According to PBEsol0, Mg5ZnSSe2Te3 (Pm) (remark: doubtful: it includes the strain energy of another functional's geometry) has an energy relative to the composition-weighted average of Zn₆SSe₂Te₃ and Mg₆SSe₂Te₃ in their Pm forms of 17.59 meV/atom.